First-principles data

| Formula | Method | Remark | Thermochemical threshold at 0 K [eV] |
|---|---|---|---|
| gas-phase dissociative electron attachment e⁻ + PtMe → Pt⁻ + CH3 | B2GP-PLYP-D3(BJ)//ωB97X-D3(BJ) | not checked against measurements | 1.01 |
| dissociative ionization of gaseous AlHF into AlH + F⁺ + 2 e⁻ by electron impact | r2SCAN-D4//ωB97X-D3(BJ) | not checked against measurements | 23.08 |